Task: estimate the r2SCAN result for a Zn atom (neighbours O at 1.89, 1.89 and 1.98 Å; H at 1.70 Å; nearest metal Ga at 3.12 Å; 1.7 Å from the defect) at interstitial H (charge 0; as H on metal; nearest metals Zn at 1.7 Å, Zn at 1.7 Å, Ga at 3.1 Å, Ga at 3.2 Å and Zn at 3.4 Å) in a-InGaZnO4 (remark: a learned potential made the glass; the structure isn't a minimum in HSE06; the isotropic part lacks core polarization; this form is never the stable one in HSE06).
Answer: isotropic ⁶⁷Zn hyperfine coupling constant -34.3 MHz, ⁶⁷Zn hyperfine coupling Axx (smallest-magnitude principal value) -17.2 MHz, principal ⁶⁷Zn hyperfine coupling constant of intermediate magnitude -39.7 MHz and ⁶⁷Zn hyperfine tensor eigenvalue of greatest magnitude -46.0 MHz

Task: estimate the LAK on r2SCAN geometries result for a Zn atom (neighbours O at 2.00, 2.01, 2.02, 2.19 and 2.45 Å; H at 1.72 Å; nearest metal Ga at 2.95 Å; 1.72 Å from the defect) at interstitial H (charge 0; as H on metal; nearest metals Zn at 1.7 Å, Zn at 1.8 Å, Ga at 3.2 Å, Ga at 3.3 Å and Ga at 3.3 Å) in amorphous gallium-zinc oxide (1:1 Ga:Zn) (remark: a learned potential made the glass; the structure isn't a minimum in HSE06; the isotropic part lacks core polarization; this form is never the stable one in HSE06).
Answer: isotropic ⁶⁷Zn hyperfine coupling constant -38.3 MHz, ⁶⁷Zn hyperfine coupling Axx (smallest-magnitude principal value) -18.0 MHz, principal ⁶⁷Zn hyperfine coupling constant of intermediate magnitude -37.9 MHz and ⁶⁷Zn hyperfine tensor eigenvalue of greatest magnitude -59.1 MHz

Task: estimate the HSE06 on r2SCAN geometries result for a Zn atom (neighbours O at 1.91, 1.94, 1.96 and 2.00 Å; H at 1.98 Å; nearest metal Zn at 2.91 Å; 1.98 Å from the defect) at interstitial H (charge 0; as H on metal; nearest metals Zn at 1.8 Å, Zn at 1.8 Å, Zn at 2.0 Å, Zn at 2.6 Å and Ga at 2.8 Å) in amorphous gallium-zinc oxide (1:2 Ga:Zn) (remark: a learned potential made the glass; the structure isn't a minimum in HSE06; the isotropic part lacks core polarization; this form is never the stable one in HSE06).
Answer: isotropic ⁶⁷Zn hyperfine coupling constant -33.3 MHz, ⁶⁷Zn hyperfine coupling Axx (smallest-magnitude principal value) -23.3 MHz, principal ⁶⁷Zn hyperfine coupling constant of intermediate magnitude -37.4 MHz and ⁶⁷Zn hyperfine tensor eigenvalue of greatest magnitude -39.3 MHz